Simulation summary

transition-state theory on r2SCAN-D4//PBE0-D3(BJ) run on the gas-phase reaction B(OtBu)3 → B(OH)(OtBu)2 + Me2C=CH2 (remark: not checked against measurements) finished: log10[k∞(200 °C)/s⁻¹] = -9.3, log10[k∞(300 °C)/s⁻¹] = -5.1, log10[k∞(400 °C)/s⁻¹] = -2.1
transition-state theory on ωB97M(2)//PBE0-D3(BJ) run on the gas-phase reaction AlH2Cl → AlH + HCl (remark: not checked against measurements) finished: log10[k∞(200 °C)/s⁻¹] = -20.3, log10[k∞(300 °C)/s⁻¹] = -14.3, log10[k∞(400 °C)/s⁻¹] = -10.1
transition-state theory on r2SCAN-D4//PBE0-D3(BJ) run on gas-phase reaction InH2(NiPr2) → InH3 + iPrN=CMe2 (remark: not checked against measurements) finished: log10[k∞(200 °C)/s⁻¹] = 1.2, log10[k∞(300 °C)/s⁻¹] = 3.3, log10[k∞(400 °C)/s⁻¹] = 4.8
transition-state theory on ωB97M(2)//PBE0-D3(BJ) run on gas-phase reaction ZnCl(NHiPr) → ZnCl(NH2) + propene (remark: not checked against measurements) finished: log10[k∞(200 °C)/s⁻¹] = -17.8, log10[k∞(300 °C)/s⁻¹] = -12.4, log10[k∞(400 °C)/s⁻¹] = -8.6
transition-state theory on ωB97M-V//PBE0-D3(BJ) run on the gas-phase reaction Cu(NMe2) → CuH + MeN=CH2 (remark: not checked against measurements) finished: log10[k∞(200 °C)/s⁻¹] = -1.8, log10[k∞(300 °C)/s⁻¹] = 0.9, log10[k∞(400 °C)/s⁻¹] = 2.8
transition-state theory on ωB97M(2)//PBE0-D3(BJ) run on gas-phase reaction La(iBu)3 → LaH(iBu)2 + Me2C=CH2 (remark: not checked against measurements; the saddle lies below the separated products) finished: log10[k∞(200 °C)/s⁻¹] = 5.5, log10[k∞(300 °C)/s⁻¹] = 6.9, log10[k∞(400 °C)/s⁻¹] = 8.0
transition-state theory on r2SCAN-D4//PBE0-D3(BJ) run on gas-phase reaction Si(NEt2)(OMe)3 → Si(NHEt)(OMe)3 + C2H4 (remark: not checked against measurements) finished: log10[k∞(200 °C)/s⁻¹] = -17.8, log10[k∞(300 °C)/s⁻¹] = -12.4, log10[k∞(400 °C)/s⁻¹] = -8.5
transition-state theory on ωB97M(2)//PBE0-D3(BJ) run on the gas-phase reaction SiH3Ph → SiH2 + C6H6 (remark: not checked against measurements) finished: log10[k∞(200 °C)/s⁻¹] = -18.0, log10[k∞(300 °C)/s⁻¹] = -12.4, log10[k∞(400 °C)/s⁻¹] = -8.4
transition-state theory on ωB97M-V//PBE0-D3(BJ) run on gas-phase reaction GeMe3(NEtMe) → GeHMe3 + MeN=CHMe (remark: not checked against measurements) finished: log10[k∞(200 °C)/s⁻¹] = -21.3, log10[k∞(300 °C)/s⁻¹] = -15.2, log10[k∞(400 °C)/s⁻¹] = -10.9
transition-state theory on CCSD(T)//PBE0-D3(BJ) run on gas-phase reaction Ga(NHMe)3 → GaH(NHMe)2 + HN=CH2 (remark: not checked against measurements) finished: log10[k∞(200 °C)/s⁻¹] = -9.8, log10[k∞(300 °C)/s⁻¹] = -5.8, log10[k∞(400 °C)/s⁻¹] = -3.0
transition-state theory on CCSD(T)//PBE0-D3(BJ) run on gas-phase reaction SbH2(iBu) → SbH3 + Me2C=CH2 (remark: not checked against measurements) finished: log10[k∞(200 °C)/s⁻¹] = -12.5, log10[k∞(300 °C)/s⁻¹] = -7.9, log10[k∞(400 °C)/s⁻¹] = -4.7
transition-state theory on PBE0-D3(BJ) run on gas-phase reaction Nb(NEt2)5 → Nb(NHEt)(NEt2)4 + C2H4 (remark: not checked against measurements) finished: log10[k∞(200 °C)/s⁻¹] = -15.7, log10[k∞(300 °C)/s⁻¹] = -10.6, log10[k∞(400 °C)/s⁻¹] = -6.9
transition-state theory on r2SCAN-D4//PBE0-D3(BJ) run on gas-phase reaction Ti(C5Me5)(OiPr)3 → Ti(C5Me5)(OH)(OiPr)2 + propene (remark: not checked against measurements) finished: log10[k∞(200 °C)/s⁻¹] = -12.2, log10[k∞(300 °C)/s⁻¹] = -7.7, log10[k∞(400 °C)/s⁻¹] = -4.5
transition-state theory on r2SCAN-D4//PBE0-D3(BJ) run on gas-phase reaction AlMe2(OEt) → AlHMe2 + MeCHO (remark: not checked against measurements; the saddle lies below the separated products) finished: log10[k∞(200 °C)/s⁻¹] = -4.4, log10[k∞(300 °C)/s⁻¹] = -0.5, log10[k∞(400 °C)/s⁻¹] = 1.5
transition-state theory on CCSD(T)//PBE0-D3(BJ) run on the gas-phase reaction Ga(NEtMe)3 → GaH(NEtMe)2 + MeN=CHMe (remark: not checked against measurements) finished: log10[k∞(200 °C)/s⁻¹] = -5.8, log10[k∞(300 °C)/s⁻¹] = -2.5, log10[k∞(400 °C)/s⁻¹] = -0.2
transition-state theory on PBE0-D3(BJ) run on gas-phase reaction GaCl2(NHiPr) → GaCl2(NH2) + propene (remark: not checked against measurements) finished: log10[k∞(200 °C)/s⁻¹] = -19.0, log10[k∞(300 °C)/s⁻¹] = -13.3, log10[k∞(400 °C)/s⁻¹] = -9.3
transition-state theory on ωB97M-V//PBE0-D3(BJ) run on gas-phase reaction InH2(OEt) → InH2(OH) + C2H4 (remark: not checked against measurements) finished: log10[k∞(200 °C)/s⁻¹] = -14.7, log10[k∞(300 °C)/s⁻¹] = -9.8, log10[k∞(400 °C)/s⁻¹] = -6.3
transition-state theory on r2SCAN-D4//PBE0-D3(BJ) run on gas-phase reaction Cd(OEt)2 → CdH(OEt) + MeCHO (remark: not checked against measurements) finished: log10[k∞(200 °C)/s⁻¹] = -1.2, log10[k∞(300 °C)/s⁻¹] = 1.3, log10[k∞(400 °C)/s⁻¹] = 3.1
transition-state theory on r2SCAN-D4//ωB97M-V run on the gas-phase reaction NbHCl4 → NbCl3 + HCl (remark: not checked against measurements; the products need a change of spin) finished: log10[k∞(200 °C)/s⁻¹] = -6.5, log10[k∞(300 °C)/s⁻¹] = -2.9, log10[k∞(400 °C)/s⁻¹] = -0.3
transition-state theory on CCSD(T)//PBE0-D3(BJ) run on gas-phase reaction SiMe3(NHEt) → SiHMe3 + HN=CHMe (remark: not checked against measurements) finished: log10[k∞(200 °C)/s⁻¹] = -24.3, log10[k∞(300 °C)/s⁻¹] = -17.9, log10[k∞(400 °C)/s⁻¹] = -13.3
transition-state theory on ωB97M-V//PBE0-D3(BJ) run on the gas-phase reaction Ga(OMe)3 → GaH(OMe)2 + HCHO (remark: not checked against measurements) finished: log10[k∞(200 °C)/s⁻¹] = -5.9, log10[k∞(300 °C)/s⁻¹] = -2.5, log10[k∞(400 °C)/s⁻¹] = -0.1
transition-state theory on r2SCAN-D4//ωB97M-V run on gas-phase reaction Zr(NHMe)4 → ZrH(NHMe)3 + HN=CH2 (remark: not checked against measurements; the saddle lies below the separated products) finished: log10[k∞(200 °C)/s⁻¹] = -5.7, log10[k∞(300 °C)/s⁻¹] = -2.5, log10[k∞(400 °C)/s⁻¹] = -0.2
transition-state theory on CCSD(T)//PBE0-D3(BJ) run on gas-phase reaction Mg(nPr)2 → MgH(nPr) + propene (remark: not checked against measurements) finished: log10[k∞(200 °C)/s⁻¹] = -1.7, log10[k∞(300 °C)/s⁻¹] = 1.0, log10[k∞(400 °C)/s⁻¹] = 2.8
transition-state theory on r2SCAN-D4//PBE0-D3(BJ) run on gas-phase reaction GeH3(NHtBu) → GeH3(NH2) + Me2C=CH2 (remark: not checked against measurements) finished: log10[k∞(200 °C)/s⁻¹] = -16.1, log10[k∞(300 °C)/s⁻¹] = -10.9, log10[k∞(400 °C)/s⁻¹] = -7.3